Simulation summary

[PET-MAD-S 1.6 (machine-learned potential)] CaMgPd6 [P4/mmm]: Voigt–Reuss–Hill shear modulus = 30.13 GPa, VRH Young's modulus = 82.81 GPa, C11 = 130.7 GPa, C12 = 96.98 GPa, C13 = 101.7 GPa, C33 = 125.6 GPa